Simulation summary

According to hybrid DFT (HSE06), an AsCuO₄Pb(010) slab in P1̄ (d_slab = 11.4 Å) has a calculated lowest direct band-gap energy E_dir of 3.344 eV.
According to BEEF-vdW, the (010) surface of Mo6Ag in Fmmm (8.8 Å film) has a calculated band gap of 0.0 eV.